Task: estimate the rev-vdW-DF2 result for Ga2AlN2Sb in P3m1.
Answer: energy of formation -0.48 eV per atom

Task: estimate the PBEsol result for ScIn<sub>3</sub>Ga<sub>2</sub>N<sub>6</sub> in Cm.
Answer: volume 13.8 Å³ per atom

Q: What does PBE give for Zr<sub>2</sub>NbN<sub>3</sub> in P-3m1?
A: The density is 7.536 g/cm³, the mean distance to the nearest neighbour is 2.258 Å, the lattice constant a is 3.213 Å, the lattice constant c is 7.822 Å and the mean distance from the Zr site to its 6 nearest neighbours is 2.281 Å.

Task: estimate the PBE result for Ta<sub>2</sub>Se<sub>5</sub> in Cmmm (at 0.5 GPa) (remark: doubtful: the average over energy may be far from the value at the Fermi level itself, and can even change the other way).
Answer: density of states within about 0.2 eV of the Fermi level 0.597 states/eV per atom

Task: estimate the PBEsol result for RhTe2 in Pnnm.
Answer: energy of formation -0.41 eV per atom

Q: What does PET-OMat-S (machine-learned potential) give for B<sub>4</sub>N<sub>3</sub>P in P3m1?
A: The shear modulus (Hill average) is 99.76 GPa, the Young's modulus (Hill average) is 265.3 GPa, the elastic constant C11 is 320.0 GPa, the elastic constant C12 is 256.0 GPa, the elastic constant C13 is 127.6 GPa and the elastic constant C33 is 721.8 GPa.

Q: What does PBEsol give for rhombohedral LaAlO<sub>3</sub> in R-3c (remark: without LO-TO splitting)?
A: The top optical phonon is 755 cm⁻¹.

Q: What does PET-OMat-S (machine-learned potential) give for fcc Ti?
A: The bulk modulus is 87 GPa.
In the lab, Ti (P63/mmc) shows a bulk modulus of 108 GPa (polycrystal, annealed, commercial purity).